Calculated properties

orthorhombic PbSn$_2$CdTe$_4$ in Pmmm, orthorhombic was studied in SG4, where its cell volume per atom equals 30.2 Å³ per atom. the (001) orthorhombic thallium nickelate surface in Pnma, orthorhombic (t$_{film}$ = 7.8 Å) was studied in PBEsol+DMFT, where its largest lasting magnetic moment of any d shell in the paramagnetic regime equals 0.989 μ_B and its max. instantaneous d moment equals 1.415 μ_B. Within r²SCAN+SOC, the $\mathrm{Ti_{Zr}}$ defect (site 2 of 2) in monoclinic Zr$_2$Ta$_2$WC$_5$ in Cm, monoclinic (1 in every 6 substituted) is found to have a D(E) averaged from about 0.4 eV below to about 0.4 eV above E$_F$ of 0.291 states/eV per atom. Within GAM, a neutral Ni vacancy (6-fold site) in Ti6Ni7 in R-3m (52-atom cell) is found to have a D(E) averaged from about 0.4 eV below to about 0.4 eV above E$_F$ of 1.233 states/eV per atom. The $\mathrm{Co_{Ni}}$ defect (next to 2 Ag, 4 Cu, 4 Ni and 2 Sn) in orthorhombic Ni$_8$AgCu$_4$Sn$_3$ in Pmmm, orthorhombic (1 in every 16 substituted) was studied in r²SCAN, where its substitutional energy equals 0.82 eV. trigonal ZrTa$_3$W$_8$ in P3m1, trigonal was studied in GGA-PBEsol, where its isotropic aggregate V$_P$ equals 4.686 km s⁻¹, its aggregate shear-wave velocity V$_S$ equals 2.227 km s⁻¹ and its Debye characteristic temperature from elastic data equals 288.2 K. Within r²SCAN+D3(BJ)-ATM, the $\mathrm{Re_{Al}}$ defect in B2 rhodium aluminide (1 in every 16 substituted) is found to have a substitutional energy of 4.56 eV. The $\mathrm{Cr_{B}}$ defect (site 2 of 4) in beta-B$_3$Si (1 in every 24 substituted) was studied in GGA-PBEsol, where its total spin magnetic moment of the cell equals 3 μ_B and its largest local spin magnetic moment μ$_{spin}$ equals 2.235 μ_B. Within r²SCAN, the $\mathrm{Zn_{Si}}$ defect in tetragonal zirconium silicon sulfide in P4/nmm, tetragonal (1 in every 8 substituted) is found to have a computed HOMO-LUMO gap of 0.000 eV. The $\mathrm{Na_{Ba}}$ defect (site 2 of 2) in orthorhombic BTO in C222$_1$, orthorhombic (1 in every 6 substituted) was studied in GGA-PBEsol (remark: doubtful: the moment doesn't fit the electron count, so bands are partly filled on this k-mesh), where its total spin magnetic moment of the cell equals 0.872 μ_B and its largest local spin magnetic moment μ$_{spin}$ equals 0.139 μ_B. Within HSE06, orthorhombic TbSeO$_3$Cl in Pnma, orthorhombic is found to have a largest local spin magnetic moment μ$_{spin}$ of 5.889 μ_B. Within GGA-PBEsol, the (100) orthorhombic lutetium scandate surface in Pnma, orthorhombic (t$_{film}$ = 11.3 Å) is found to have an E$_{vac}$ − E$_{VBM}$ of 5.92 eV.